Computed values

Calculations on a fluorine dopant on an oxygen site adjacent to a nitrogen dopant on an oxygen site in rutile SnO2 (charge +1, spin 1/2, about C2v symmetry, nucleus: Sn with 4 O at 2.01 to 2.05 Å, 1 N at 2.09 Å and 1 F at 2.24 Å, 2.09 Å from the atom with the most spin, mean of 2 alike) with r²SCAN on HSE06 geometries (remark: the isotropic part lacks core polarization) yield an isotropic ¹¹⁹Sn hyperfine coupling constant A_iso of 455 MHz and an A_dip(¹¹⁹Sn) (A∥ = A_iso + 2A_dip) of 10.9 MHz.